DFT results

[vdW-DF2] Rb5Cl4I (C2/m), (100) surface, 20.5 Å film: surface energy σ = 0.3 J m⁻²
[DFT (PBEsol)] Ag2Au4Pd5 (P-1), (010) face, 9.6 Å film: workfunction = 5.1 eV
[BLYP] ordered In0.25Ga0.75Se0.75S0.25, neutral vacant selenium site (next to 1 Ga and 2 In) in a sheet, 32-atom cell (remark: doubtful): E_vac − E_CBM = 3.9 eV
[r2SCAN meta-GGA] SrCa2Ir (Cmcm), (001) surface, 13.8 Å film: calculated bandgap energy = 0.0 eV
[SCAN+rVV10] Ga4Al3P4As3 (R3m), Pb substituting for Al (site 3 of 3), 1 in 9 (remark: doubtful: the k-mesh, or the interpolation on it, may be too coarse): net spin magnetisation per cell = 0.250 μ_B, highest spin magnetic moment among all atomic sites = 0.032 μ_B
[MACE-MPA-0 (machine-learned potential)] CN3Ti2V2 (R-3m), (11-20) face, 7.4 Å film: surface energy σ = 2.2 J m⁻²
[r2SCAN meta-GGA] Au4BaLa (I-4m2), (100) face, 4.2 Å film: nearest-neighbor distance averaged over all atoms = 2.953 Å, slab thickness between the outermost nuclei = 3.304 Å, shortest interatomic distance = 2.819 Å
[HSE12s] γ-titanium aluminide (P4/mmm), magnesium on the aluminum site, 12.5% Mg: density of states N(E) averaged over approximately E_F ± 0.4 eV = 0.643 states/eV per atom
[r2SCAN+D3(BJ)-ATM] NbOSc3 (R-3m): density of states N(E) averaged over approximately E_F ± 0.4 eV = 1.027 states/eV per atom
[DFT (PBEsol)] CrRu4Ti3 (P4/mmm): polycrystalline transverse sound velocity = 3.417 km/s, Θ_D (elastic) = 474.0 K
[HSEsol] InSnZr (Cmcm), (001) face, 8.3 Å film (remark: doubtful: it includes the strain energy of another functional's geometry): surface energy σ = 1.4 J m⁻²
[DFT (PBEsol)] Al3GaGe2W3 (C2), (001) face, 20.0 Å film: workfunction = 4.4 eV